[HISS] ordered Hf₀.₄Zr₀.₆N [I4/mmm, no. 139]: calculated bandgap = 0.00 eV
[DFT (r2SCAN)] Hf2 Se6 Zr1, neutral selenium vacancy (next to 2 Hf and 1 Zr) in a sheet, cell size N_atoms = 27: thickness between the outermost atoms = 3.237 angstrom, average nearest-neighbor outward relaxation at the defect site = 0.332 angstrom, largest displacement of a host atom = 0.339 angstrom
[WC] Mg4RhCu [I422], (100) surface, 6.3 Å film: calculated bandgap = 0.00 eV
[BEEF-vdW] Ge1 Mn2, film, in (101̄0) orientation,, film thickness ~14 Å: electronic density of states near the Fermi level (within about 0.2 eV) = 0.948 states/eV per atom, spin polarisation of the electronic states near the Fermi level = -18.38 %, largest single-site spin moment (m_max) = 3.499 Bohr magnetons
[r2SCAN+rVV10] Co1 Pd1 Zr4 [P4/mcc, no. 124]: mean atomic volume = 19.0 Å³ per atom
[PET-OMAD-S (machine-learned potential)] Ag1 Ta8 [I4/mmm, no. 139]: formation energy per atom = 0.10 eV atom⁻¹
[hybrid DFT (HSE06)] Hg1 Sn1 Sr1 [P6₃mc, no. 186], (112̄0) surface plane, 4.9-Å-thick slab: conduction band minimum below the vacuum level = 2.86 eV
[DFT (LDA)] ZrTiAs2Te2 [Imm2], neutral Te-on-Ti antisite, 30-atom cell: electronic density of states near the Fermi level (within about 0.4 eV) = 0.325 states/eV per atom
[DFT-PBEsol] Mg1 Sr1 Zn1 [P6̄m2, no. 187]: C13 = 21.10 GPa, C33 = 28.83 GPa, C44 = 16.97 GPa, Poisson's ratio (Voigt–Reuss–Hill average) = 0.307, speed of sound (longitudinal, polycrystalline) = 3.598 km s⁻¹, polycrystalline transverse sound velocity = 1.899 km s⁻¹
[r2SCAN+SOC] Ag1 Ba4 Zn3 [Pmm2, no. 25], neutral barium vacancy (next to 7 Zn), 32-site supercell, all Δμ = 0 relative to the elemental phases (remark: doubtful: it includes the strain energy of another functional's geometry): energy of formation = 1.47 eV
[rVV10] S3 Zr1 [P2₁/m, no. 11], aluminum dopant on a zirconium site, 1 out of 8: net spin magnetization integrated over the cell = 1 Bohr magnetons, largest single-site spin moment (m_max) = 0.140 Bohr magnetons
[DFT (r2SCAN)] K6MnTe4 [P63mc], Ga substituting for Mn, 1 in 4: unit-cell parameter a = 11.01 angstrom, lattice parameter c = 8.381 angstrom, average bond length at the dopant site (4 nearest neighbors) = 2.818 angstrom, ΔV/V (per-atom volumes) = 0.272 %
[rev-vdW-DF2] C1 Hf1 Te1 Zr1 [P3̄m1, no. 164], (112̄0) surface plane, 5.2-Å-thick slab (remark: doubtful: it includes the strain energy of another functional's geometry): surface energy per unit area = 1.84 J m-2
[DFT (r2SCAN)] Ba2 Cu1 Zn7 [P4̄m2, no. 115]: formation energy per atom = -0.16 eV atom⁻¹
[DFT (LDA)] Mo1 S4 Ti1 [P6̄m2, no. 187], hafnium dopant on a titanium site, 1 out of 4: electronic density of states near the Fermi level (within about 0.4 eV) = 0.266 states/eV per atom
[HSE03] Co1 Se2 [C2/m, no. 12], (001) surface plane, 8.0-Å-thick slab: electronic density of states near the Fermi level (within about 0.2 eV) = 0.299 states/eV per atom
[DFT (r2SCAN)] Ca6 S4 Se1 Te1 [C2, no. 5]: polycrystalline transverse sound velocity = 3.451 km s⁻¹, Debye temperature from elastic constants = 387.6 K
[r2SCAN+D4] S1 Se6 Zn7 [Imm2, no. 44], neutral interstitial zinc, 28-site supercell, all Δμ = 0 relative to the elemental phases: energy of formation = 3.20 eV
[PET-OMat-S (machine-learned potential)] Fe4 Hf3 Ta1 [P4/mmm, no. 123], neutral hafnium on the iron site (14-fold site), 32-site supercell, all Δμ = 0 relative to the elemental phases: energy of formation = 2.22 eV
[rVV10] Hf2ZrSnSe8 [P3m1], Br substituting for Se (site 3 of 8), 1 in 24 (remark: doubtful): net spin magnetization integrated over the cell = 0.432 Bohr magnetons, largest single-site spin moment (m_max) = 0.066 Bohr magnetons
[DFT-PBEsol] Ba4TaRu3O12 [R-3m], neutral O vacancy (next to 2 Ru), 40-atom cell: electronic density of states near the Fermi level (within about 0.4 eV) = 0.437 states/eV per atom, spin polarisation of the electronic states near the Fermi level = -21.43 %, net spin magnetization integrated over the cell = 4.613 Bohr magnetons, largest single-site spin moment (m_max) = 0.658 Bohr magnetons
[DFT-PBEsol] LaTaO4 [I41/a], (101) surface, 9.7 Å film: conduction band minimum below the vacuum level = 1.16 eV
[DFT (r2SCAN)] ordered Sc₀.₅Al₀.₅N [P2/m, no. 10], neutral nitrogen vacancy (site 3 of 4), cell size N_atoms = 24: average nearest-neighbor outward relaxation at the defect site = 0.048 angstrom, largest displacement of a host atom = 0.094 angstrom
[DFT-PBEsol] Ag1 In3 Pt2 Y3 [P6̄2m, no. 189], (101̄0) surface plane, 6.7-Å-thick slab: WF = 3.46 eV
[TM] BiTaO4 [Cm], (010) surface, 7.9 Å film: IP = 6.42 eV
[DFT (r2SCAN)] Ni2 Sc1 Zn1 [P4/mmm, no. 123], (110) surface plane, 6.6-Å-thick slab (remark: doubtful): electronic density of states near the Fermi level (within about 0.2 eV) = 0.409 states/eV per atom
[DFT-PBEsol] Bi2 O6 Sr1 [P3̄1m, no. 162]: median of the energy distribution of optical transitions = 7.062 eV
[DFT-PBEsol] Cr1 Pd4 [I4/m, no. 87], (110) surface plane, 8.6-Å-thick slab (remark: not the ground state): net spin moment = 0.60 μB/atom
[DFT-PBEsol] Al1 Cu1 Mo2 Ru4 [R3̄m, no. 166], neutral molybdenum vacancy, cell size N_atoms = 32: electronic density of states near the Fermi level (within about 0.4 eV) = 0.606 states/eV per atom
[GAM] CdGa2Se2Te2 [C2], Bi substituting for Te, 1 in 10: net spin magnetization integrated over the cell = 0.998 Bohr magnetons, largest single-site spin moment (m_max) = 0.310 Bohr magnetons
[DFT (LDA)] VTeSe4 [C2/m], sheet, 2 layers: electronic density of states near the Fermi level (within about 0.2 eV) = 0.495 states/eV per atom, spin polarisation of the electronic states near the Fermi level = 89.16 %, largest single-site spin moment (m_max) = 1.174 Bohr magnetons
[optB88-vdW] Ag1 Mg1 Y2, film, in (110) orientation,, film thickness ~10 Å: WF = 3.75 eV